Within DFT (LDA), cubic KTaO3 (-2% equibiaxial strain in (110)) is found to have a calculated band gap of 1.9 eV. Experimentally, unstrained KTaO3 (perovskite, Pm-3m) has a band gap of 3.6 eV.

zinc niobium vanadium oxide (ZnNbVO6) [Cm] was studied in DFT-PBEsol, where its harmonic mean of the directional hole effective masses equals 1.523 m_0.

Within DFT-PBEsol, intermetallic Gd2Cu2AlGa5 [Amm2] (remark: doubtful) is found to have a spin polarization around the Fermi energy of -21.97 %.

Within AM05, bismuth indium nitride (Bi6In2N) [Fm-3m] (remark: doubtful) is found to have a N(E) within ~0.2 eV of E_F of 0.593 states/eV per atom.